{"compound": "a bilayer of α-In2Se3 (fourfold side down) on α-In2Se3 (fourfold side up) in AcBbA BaAcB stacking", "system": "sites lettered from the bottom, anions in capitals", "method": "rev-vdW-DF2 in Quantum ESPRESSO on VASP's geometries", "remark": "not checked against measurements", "electrostatic potential step Δφ across the slab (vacuum above minus below) [mV]": 0.3}
{"compound": "antiparallel two-layer stack with ZrSe2 below, SnSe2 above and atomic planes ordered AbC AcB from the bottom up", "system": "sites lettered from the bottom, anions in capitals, strained to a common lattice", "method": "HSE06-D3(BJ) on r2SCAN+rVV10 geometries", "remark": "not checked against measurements", "electrostatic potential step Δφ across the slab (vacuum above minus below) [mV]": 40.3}
{"compound": "a bilayer of WSSe (S-W-Se from the bottom) on WSe2 midway between AbA BcB and AbA CaC stacking", "system": "sites lettered from the bottom, anions in capitals, strained to a common lattice", "method": "HSE06-D3(BJ) on r2SCAN+rVV10 geometries", "remark": "not checked against measurements", "electrostatic potential step Δφ across the slab (vacuum above minus below) [mV]": 697.6}
{"compound": "a parallel bilayer of SnS2 on ZrS2 in AbC AbC stacking", "system": "sites lettered from the bottom, anions in capitals, strained to a common lattice", "method": "rev-vdW-DF2", "remark": "not checked against measurements", "electrostatic potential step Δφ across the slab (vacuum above minus below) [mV]": -38.8, "interlayer shear phonon frequency with the layers treated as rigid [cm^-1]": 20.6, "out-of-plane rigid-layer mode frequency [cm^-1]": 37.3}
{"compound": "parallel-stacked PtSe2 (top)/ZrS2 (bottom) bilayer in the AbC BcA configuration", "system": "sites lettered from the bottom, anions in capitals, strained to a common lattice", "method": "HSE06-D3(BJ) on r2SCAN+rVV10 geometries", "remark": "not checked against measurements", "electrostatic potential step Δφ across the slab (vacuum above minus below) [mV]": 27.4}
{"compound": "antiparallel bilayer of InSe in AbbA BaaB stacking", "system": "sites lettered from the bottom, anions in capitals", "method": "rev-vdW-DF2 in Quantum ESPRESSO on VASP's geometries", "remark": "not checked against measurements", "electrostatic potential step Δφ across the slab (vacuum above minus below) [mV]": -0.3}
{"compound": "antiparallel two-layer stack with HfSe2 below, PtSe2 above and atomic planes ordered AbC BaC from the bottom up", "system": "sites lettered from the bottom, anions in capitals, strained to a common lattice", "method": "rev-vdW-DF2", "remark": "not checked against measurements", "electrostatic potential step Δφ across the slab (vacuum above minus below) [mV]": -199.0, "interlayer shear phonon frequency with the layers treated as rigid [cm^-1]": 11.6, "out-of-plane rigid-layer mode frequency [cm^-1]": 25.2}
{"compound": "3-layer stack of WSi2N4 in AbBcBbA BaAcAaB AbBcBbA stacking", "system": "sites lettered from the bottom, anions in capitals", "method": "HSE06-D3(BJ) on r2SCAN+rVV10 geometries", "remark": "not checked against measurements", "electrostatic potential step Δφ across the slab (vacuum above minus below) [mV]": 0.0, "OOP 2D polarization (positive when pointing up) [pC/m]": 0.000}
{"compound": "antiparallel two-layer stack with ZrSe2 below, HfSe2 above and atomic planes ordered AbC BaC from the bottom up", "system": "sites lettered from the bottom, anions in capitals, strained to a common lattice", "method": "rev-vdW-DF2", "remark": "not checked against measurements", "electrostatic potential step Δφ across the slab (vacuum above minus below) [mV]": -50.3, "interlayer shear phonon frequency with the layers treated as rigid [cm^-1]": 12.4, "out-of-plane rigid-layer mode frequency [cm^-1]": 29.7}
{"compound": "2L H-MoTe2 (parallel, AbA BcB)", "system": "under a vertical pressure of 1 GPa, sites lettered from the bottom, anions in capitals", "method": "optB86b-vdW", "remark": "not checked against measurements", "electrostatic potential step Δφ across the slab (vacuum above minus below) [mV]": -71.3, "interlayer shear phonon frequency with the layers treated as rigid [cm^-1]": 19.1, "out-of-plane rigid-layer mode frequency [cm^-1]": 29.6, "energy separation of the two uppermost valence bands at the K point [meV]": 85, "V_top − V_bottom (mean electrostatic potential at each layer's atoms) [mV]": -67.0}
{"compound": "parallel bilayer of PtS2 on GaS in AbbA AbC stacking", "system": "sites lettered from the bottom, anions in capitals, strained to a common lattice", "method": "rev-vdW-DF2", "remark": "not checked against measurements", "electrostatic potential step Δφ across the slab (vacuum above minus below) [mV]": -69.2}
{"compound": "parallel-stacked bilayer BN (Ab Bc registry)", "system": "under a vertical pressure of 2 GPa, sites lettered from the bottom, anions in capitals", "method": "HSE06-D3(BJ) on r2SCAN+rVV10 geometries", "remark": "not checked against measurements", "electrostatic potential step Δφ across the slab (vacuum above minus below) [mV]": 160.9}
{"compound": "bilayer of H-WSTe (S-W-Te from the bottom) on WSe2 midway between AbA BcB and AbA CaC stacking", "system": "sites lettered from the bottom, anions in capitals, strained to a common lattice", "method": "optB86b-vdW", "remark": "not checked against measurements", "electrostatic potential step Δφ across the slab (vacuum above minus below) [mV]": 1345.8}
{"compound": "bilayer of MoSSe (Se-Mo-S from the bottom) on WSe2 midway between AbA BaB and AbA CbC stacking", "system": "sites lettered from the bottom, anions in capitals, strained to a common lattice", "method": "rev-vdW-DF2", "remark": "not checked against measurements", "electrostatic potential step Δφ across the slab (vacuum above minus below) [mV]": -766.0}
{"compound": "antiparallel HfS2 homobilayer with the stacking sequence AbC AcB", "system": "under a vertical pressure of 4 GPa, sites lettered from the bottom, anions in capitals", "method": "rev-vdW-DF2", "remark": "not checked against measurements", "electrostatic potential step Δφ across the slab (vacuum above minus below) [mV]": 42.0, "interlayer shear phonon frequency with the layers treated as rigid [cm^-1]": 22.3, "out-of-plane rigid-layer mode frequency [cm^-1]": 52.3, "V_top − V_bottom (mean electrostatic potential at each layer's atoms) [mV]": 28.3}
{"compound": "bilayer of H-MoSTe (S-Mo-Te from the bottom) on WSe2 midway between AbA BaB and AbA CbC stacking", "system": "sites lettered from the bottom, anions in capitals, strained to a common lattice", "method": "rev-vdW-DF2", "remark": "not checked against measurements", "electrostatic potential step Δφ across the slab (vacuum above minus below) [mV]": 1325.5}
{"compound": "an antiparallel bilayer of PtS2 in AbC AcB stacking", "system": "under a vertical pressure of 4 GPa, sites lettered from the bottom, anions in capitals", "method": "optB86b-vdW", "remark": "not checked against measurements", "electrostatic potential step Δφ across the slab (vacuum above minus below) [mV]": 155.9, "interlayer shear phonon frequency with the layers treated as rigid [cm^-1]": 29.5, "out-of-plane rigid-layer mode frequency [cm^-1]": 49.9, "V_top − V_bottom (mean electrostatic potential at each layer's atoms) [mV]": 142.6}
{"compound": "a parallel bilayer of WS2 in AbA BcB stacking", "system": "at +4% biaxial strain, sites lettered from the bottom, anions in capitals", "method": "rev-vdW-DF2", "remark": "not checked against measurements", "electrostatic potential step Δφ across the slab (vacuum above minus below) [mV]": -74.5, "interlayer shear phonon frequency with the layers treated as rigid [cm^-1]": 18.4, "out-of-plane rigid-layer mode frequency [cm^-1]": 30.6, "energy separation of the two uppermost valence bands at the K point [meV]": 83, "V_top − V_bottom (mean electrostatic potential at each layer's atoms) [mV]": -74.6}
{"compound": "bilayer of MoSSe (S-Mo-Se from the bottom) in AbA AcA stacking", "system": "sites lettered from the bottom, anions in capitals", "method": "rev-vdW-DF2", "remark": "not checked against measurements", "electrostatic potential step Δφ across the slab (vacuum above minus below) [mV]": 1423.7}
{"compound": "a bilayer of WSSe (Se-W-S from the bottom) on MoSSe (Se-Mo-S from the bottom) in AbA AcA stacking", "system": "sites lettered from the bottom, anions in capitals, strained to a common lattice", "method": "HSE06-D3(BJ) on r2SCAN+rVV10 geometries", "remark": "not checked against measurements", "electrostatic potential step Δφ across the slab (vacuum above minus below) [mV]": -1487.0}
{"compound": "a bilayer of α-In2Se3-type In2S3 (fourfold side up) on α-In2Se3-type In2S3 (fourfold side down) in AbBcA BaCcB stacking", "system": "sites lettered from the bottom, anions in capitals", "method": "rev-vdW-DF2", "remark": "not checked against measurements; a layer's own planes slip at some shifts, so it may keep its form only by symmetry", "electrostatic potential step Δφ across the slab (vacuum above minus below) [mV]": 10.9, "interlayer shear phonon frequency with the layers treated as rigid [cm^-1]": 15.5, "out-of-plane rigid-layer mode frequency [cm^-1]": 25.9, "V_top − V_bottom (mean electrostatic potential at each layer's atoms) [mV]": 10.5}
{"compound": "antiparallel PtSe2 homobilayer with the stacking sequence AbC AcB", "system": "at -2% biaxial strain, sites lettered from the bottom, anions in capitals", "method": "rev-vdW-DF2", "remark": "not checked against measurements", "electrostatic potential step Δφ across the slab (vacuum above minus below) [mV]": 81.0, "interlayer shear phonon frequency with the layers treated as rigid [cm^-1]": 17.5, "out-of-plane rigid-layer mode frequency [cm^-1]": 25.7, "V_top − V_bottom (mean electrostatic potential at each layer's atoms) [mV]": 68.8}
{"compound": "AcBbA BcCaB-stacked bilayer Ga2Se3 (α-In2Se3 structure) with the tetrahedral sides facing each other", "system": "sites lettered from the bottom, anions in capitals", "method": "optB86b-vdW", "remark": "not checked against measurements", "electrostatic potential step Δφ across the slab (vacuum above minus below) [mV]": -24.3, "interlayer shear phonon frequency with the layers treated as rigid [cm^-1]": 12.3, "out-of-plane rigid-layer mode frequency [cm^-1]": 22.6, "V_top − V_bottom (mean electrostatic potential at each layer's atoms) [mV]": -25.3}
{"compound": "a bilayer of GaSe-type In2SSe (Se-In-In-S from the bottom) on InSe midway between AbbA BaaB and AbbA CbbC stacking", "system": "sites lettered from the bottom, anions in capitals, strained to a common lattice", "method": "optB86b-vdW", "remark": "not checked against measurements", "electrostatic potential step Δφ across the slab (vacuum above minus below) [mV]": -231.8}
{"compound": "parallel bilayer of CdI2-type PbCl2 on InSe in AbbA BcA stacking", "system": "sites lettered from the bottom, anions in capitals, strained to a common lattice", "method": "rev-vdW-DF2", "remark": "not checked against measurements", "electrostatic potential step Δφ across the slab (vacuum above minus below) [mV]": 76.1, "interlayer shear phonon frequency with the layers treated as rigid [cm^-1]": 12.8, "out-of-plane rigid-layer mode frequency [cm^-1]": 23.7}
{"compound": "antiparallel ZrSe2 homobilayer with the stacking sequence AbC AcB", "system": "sites lettered from the bottom, anions in capitals", "method": "HSE06-D3(BJ) on r2SCAN+rVV10 geometries", "remark": "not checked against measurements", "electrostatic potential step Δφ across the slab (vacuum above minus below) [mV]": 55.4}
{"compound": "an antiparallel bilayer of CdI2-type CaCl2 on InSe in AbbA CbA stacking", "system": "sites lettered from the bottom, anions in capitals, strained to a common lattice", "method": "rev-vdW-DF2", "remark": "not checked against measurements", "electrostatic potential step Δφ across the slab (vacuum above minus below) [mV]": 128.5, "interlayer shear phonon frequency with the layers treated as rigid [cm^-1]": 17.1, "out-of-plane rigid-layer mode frequency [cm^-1]": 30.9}
{"compound": "bilayer of WSSe (S-W-Se from the bottom) in AbA BcB stacking", "system": "sites lettered from the bottom, anions in capitals", "method": "rev-vdW-DF2", "remark": "not checked against measurements", "electrostatic potential step Δφ across the slab (vacuum above minus below) [mV]": 1302.7, "interlayer shear phonon frequency with the layers treated as rigid [cm^-1]": 17.1, "out-of-plane rigid-layer mode frequency [cm^-1]": 27.7}
{"compound": "5-layer stack of GaS in AbbA BccB AbbA BccB AbbA stacking", "system": "sites lettered from the bottom, anions in capitals", "method": "HSE06-D3(BJ) on r2SCAN+rVV10 geometries", "remark": "not checked against measurements", "electrostatic potential step Δφ across the slab (vacuum above minus below) [mV]": 0.0, "OOP 2D polarization (positive when pointing up) [pC/m]": 0.000}
{"compound": "antiparallel bilayer of boron phosphide on MoS2 in AbA Ac stacking", "system": "sites lettered from the bottom, anions in capitals, strained to a common lattice", "method": "rev-vdW-DF2", "remark": "not checked against measurements", "electrostatic potential step Δφ across the slab (vacuum above minus below) [mV]": 175.2}
{"compound": "5-layer stack of WSe2 in AbA BcB CbC BcB CbC stacking", "system": "sites lettered from the bottom, anions in capitals", "method": "HSE06-D3(BJ) on r2SCAN+rVV10 geometries", "remark": "not checked against measurements", "electrostatic potential step Δφ across the slab (vacuum above minus below) [mV]": -44.9, "OOP 2D polarization (positive when pointing up) [pC/m]": -0.398}
{"compound": "antiparallel WSe2/MoSe2 van der Waals bilayer with stacking sequence AbA/CbC (bottom layer first)", "system": "sites lettered from the bottom, anions in capitals, strained to a common lattice", "method": "optB86b-vdW", "remark": "not checked against measurements", "electrostatic potential step Δφ across the slab (vacuum above minus below) [mV]": -38.0, "interlayer shear phonon frequency with the layers treated as rigid [cm^-1]": 11.2, "out-of-plane rigid-layer mode frequency [cm^-1]": 24.9}